Simulation summary

Formula  Symmetry  System  Functional  Remark  Result
orthorhombic In2SrSe2S2  F222  -  hybrid DFT (HSE06)  -  computed least direct gap 3.00 eV
tetragonal ordered Hg0.5Cd0.5Te  I-42d  temperature: 300  hybrid DFT (HSE06)  -  lattice thermal conductivity along c at 300 K by the Boltzmann equation in HSE06 1.36 W/(m K)
monoclinic CsGeTe2  P2_1/c  temperature: 300  r2SCAN+rVV10  -  lattice thermal conductivity in its best direction at 300 K by the Boltzmann equation in r2SCAN 0.94 W/(m K); mean lattice thermal conductivity with one isotope of each element at 300 K by the Boltzmann equation in r2SCAN 0.68 W/(m K); share of the heat-carrying phonons' scattering that is by four-phonon collisions at 300 K by the Boltzmann equation in r2SCAN 9.2 %; free path beyond which half of the heat is carried at 300 K by the Boltzmann equation in r2SCAN 8.6 nm; lattice thermal conductivity along a at 300 K by the Boltzmann equation in r2SCAN 0.94 W/(m K); lattice thermal conductivity along b at 300 K by the Boltzmann equation in r2SCAN 0.47 W/(m K)
KCOF3  P-3m1  -  hybrid DFT (HSE06)  -  computed band gap 7.99 eV
orthorhombic metaboric acid (010) surface  Pna2_1  -  DFT (r2SCAN)  -  ionization energy 7.36 eV
monoclinic Hg2CsCl5  P2_1/m  -  r2SCAN+rVV10  -  volume 29.0 Å³/atom
hexagonal WTa2C3  P6_3/mmc  -  DFT (r2SCAN)  -  shear modulus 215 GPa; Young's modulus 536 GPa
trigonal GeSbTe  P-3m1  -  r2SCAN+rVV10  -  mean ε2 of the transitions between bands from 800 to 2500 nm 29.6; mean absorption of a small sphere in water from 700 to 1350 nm 2.5 μm² per μm³; mean absorption of a small sphere in water from 400 to 700 nm 8.2 μm² per μm³
monoclinic Ag2Ge2Sb2Se5S (13-2) surface  Pc  -  DFT (r2SCAN)  perhaps lowered by a distortion  surface energy 0.26 J/m2
rhombohedral Bi17Te2  R-3m  -  r2SCAN+rVV10  -  volume 35.2 Å³/atom
rhombohedral GaBe8Co  R3m  -  DFT (PBEsol)  -  volume 8.6 Å³/atom
monoclinic MnZrF6·5H2O  C2  -  r2SCAN+U+rVV10  -  net magnetic moment 0.00 μB/atom